DFT results

MnCo2B2 (space group P-3m1) by r2SCAN -> formation energy -0.03 eV per atom
Ni2MoO5 (space group P-1) by r²SCAN+U -> formation energy -1.56 eV per atom
CaFeRuO4 (space group Pmc21) by r²SCAN+U -> formation energy -1.96 eV per atom
Na2MgSc2Te5 (space group C2/m) by r²SCAN+rVV10 -> formation energy -1.32 eV per atom
Cu6ZnSn (space group P-1) by r2SCAN -> formation energy -0.01 eV per atom
Cs2ZnGe4S10 (space group I-4) by HSE06 -> formation energy -0.74 eV per atom
Cu2RuO5 (space group P2/m) by r2SCAN -> formation energy -0.82 eV per atom
Sc2GeSe5 (space group P-1) by r²SCAN+rVV10 -> formation energy -1.27 eV per atom